Computed values

MgW<sub>2</sub>N<sub>4</sub> (R-3m) by r2SCAN → density 11.06 g/cm³, energy above competing phases 42 meV/atom, cohesive energy 6.03 eV/atom
Fe<sub>17</sub>Ti<sub>7</sub>O<sub>32</sub> (P1) by r²SCAN+U → density 4.81 g/cm³, energy above competing phases 14 meV/atom
ZnBeWMoN<sub>4</sub> (P3m1) by r2SCAN → density 8.83 g/cm³, energy above competing phases 37 meV/atom, cohesive energy 5.41 eV/atom
Ti<sub>2</sub>Ni<sub>4</sub>P<sub>3</sub> (P2<sub>1</sub>/m) by r²SCAN+rVV10 → density 6.61 g/cm³, energy above competing phases -1 meV/atom, cohesive energy 5.41 eV/atom, states at Fermi level 0.54 per eV per atom
SrScZrN<sub>3</sub> (P2/c) by r2SCAN → density 5.48 g/cm³, energy above competing phases 29 meV/atom, cohesive energy 6.05 eV/atom
Na<sub>2</sub>CaLaV<sub>4</sub>O<sub>10</sub>F<sub>2</sub> (Pm) by r2SCAN → density 4.69 g/cm³, energy above competing phases 62 meV/atom, cohesive energy 5.79 eV/atom, states at Fermi level 0.08 per eV per atom
CrCoIrPdPtZn<sub>3</sub> (P4mm) by r2SCAN → density 12.50 g/cm³, energy above competing phases 60 meV/atom, cohesive energy 4.03 eV/atom, states at Fermi level 0.30 per eV per atom
Ba2RuO6 (C2/m) by r2SCAN → density 5.78 g/cm³, energy above competing phases 6 meV/atom, cohesive energy 4.97 eV/atom, states at Fermi level 0.38 per eV per atom